| compound | symmetry | case | functional | remark | result |
|---|---|---|---|---|---|
| GaAl7N8 | Cm | Ge on Al's site, an ordered alloy, on the 4b site with 4 N neighbours at a mean 1.89 Å | DFT-r2SCAN | this charge state isn't settled | nearest-neighbour distance dNN of Ge (neighbour: N), charge 0 1.97 Å; off-center displacement of Ge (charge state 0) 0.17 Å; nearest-neighbour distance dNN of Ge (neighbour: N), charge -1 2.00 Å; off-center displacement of Ge (charge state -1) 0.03 Å |
| α-Si3N4 | P31c | Ge on Si's site, on the 6c site with 4 N neighbours at a mean 1.74 Å | DFT-HSE06 | - | nearest-neighbour distance dNN of Ge (neighbour: N), charge 0 1.81 Å; off-center displacement of Ge (charge state 0) 0.03 Å; nearest-neighbour distance dNN of Ge (neighbour: N), charge -2 1.99 Å; off-center displacement of Ge (charge state -2) 1.62 Å |
| wurtzite AlN | P6_3mc, No. 186 | Ge-for-Al substitution (GeAl) | DD-RSH-CAM | - | nearest-neighbour distance dNN of Ge (neighbour: N), charge +1 1.86 Å; off-center displacement of Ge (charge state +1) 0.01 Å; nearest-neighbour distance dNN of Ge (neighbour: N), charge -1 2.00 Å; off-center displacement of Ge (charge state -1) 0.03 Å |
| YAl3N4 | Cm | Ge on Al's site, an ordered alloy, on the 2a site with 4 N neighbours at a mean 1.96 Å | DD-RSH-CAM | - | nearest-neighbour distance dNN of Ge (neighbour: N), charge +1 1.88 Å; off-center displacement of Ge (charge state +1) 0.01 Å; nearest-neighbour distance dNN of Ge (neighbour: N), charge -1 1.95 Å; off-center displacement of Ge (charge state -1) 0.20 Å |
| Si2CN4 | Aea2 | Ge on Si's site | DFT-r2SCAN | this charge state isn't settled | nearest-neighbour distance dNN of Ge (neighbour: N), charge +1 1.81 Å; off-center displacement of Ge (charge state +1) 0.04 Å; nearest-neighbour distance dNN of Ge (neighbour: N), charge -2 2.01 Å; off-center displacement of Ge (charge state -2) 0.56 Å |
| h-BN | - | Ge-for-B substitution (GeB) | DFT-HSE06 | - | nearest-neighbour distance dNN of Ge (neighbour: N), charge +1 1.73 Å; off-center displacement of Ge (charge state +1) 0.88 Å; nearest-neighbour distance dNN of Ge (neighbour: N), charge 0 1.78 Å; off-center displacement of Ge (charge state 0) 0.71 Å; nearest-neighbour distance dNN of Ge (neighbour: N), charge -1 1.87 Å; off-center displacement of Ge (charge state -1) 0.77 Å |
| monoclinic scandium aluminum nitride ScAl7N8 | Cm, No. 8 | Ge-for-Sc substitution (GeSc), an ordered alloy | DFT-r2SCAN | this charge state isn't settled | nearest-neighbour distance dNN of Ge (neighbour: N), charge +1 1.87 Å; off-center displacement of Ge (charge state +1) 0.05 Å; nearest-neighbour distance dNN of Ge (neighbour: N), charge 0 1.97 Å; off-center displacement of Ge (charge state 0) 0.23 Å; nearest-neighbour distance dNN of Ge (neighbour: N), charge -1 1.98 Å; off-center displacement of Ge (charge state -1) 0.08 Å |
| InAl7N8 | Cm | Ge on Al's site, an ordered alloy, on the 4b site with 4 N neighbours at a mean 1.89 Å | DFT-HSE06 | - | nearest-neighbour distance dNN of Ge (neighbour: N), charge +1 1.84 Å; off-center displacement of Ge (charge state +1) 0.00 Å |